Calculated properties

[DFT (r2SCAN)] Mo₃Fe₃SnGe [Pm] (remark: doubtful: it includes the strain energy of another functional's geometry): formation energy = 0.2 eV atom⁻¹
[DFT (PBE)] HfSnO₄ [P2₁/c]: formation energy = -2.5 eV atom⁻¹
[PBE+D3(BJ)] Rb₅PH₂ [P4/mmm]: formation energy = -0.1 eV atom⁻¹
[PET-MAD-S 1.6 (machine-learned potential)] C3Si [R3m]: formation energy = 0.4 eV atom⁻¹
[DFT (PBE)] WTaSe₂Te₂ [P3m1] (remark: doubtful: it includes the strain energy of another functional's geometry): formation energy = -0.4 eV atom⁻¹
[MS2] PbSi₅Ge₆ [P3m1] (remark: doubtful: it includes the strain energy of another functional's geometry): formation energy = 0.1 eV atom⁻¹
[SevenNet-0 (machine-learned potential)] Ba2PbNb3O9 [P4/mmm]: formation energy = -2.5 eV atom⁻¹
[DFT (PBE)] InGa₃As₂Sb₂ [R3m]: formation energy = -0.2 eV atom⁻¹
[r2SCAN+rVV10] ordered WSe₁.₅Te₀.₅ [P3m1] (remark: doubtful: it includes the strain energy of another functional's geometry): formation energy = -0.4 eV atom⁻¹
[SCAN] ZnSnO₃ [R3c] (remark: doubtful: it includes the strain energy of another functional's geometry): formation energy = -1.7 eV atom⁻¹
[DFT (PBE)] rock-salt MgSe [Fm3̄m]: formation energy = -1.2 eV atom⁻¹ [experiment: formation enthalpy = -272 kJ/mol, or -1.41 eV/atom (NaCl type (B1), 298 K)]
[DFT (PBEsol)] Mg₂SnSiO₆ [R3]: formation energy = -2.5 eV atom⁻¹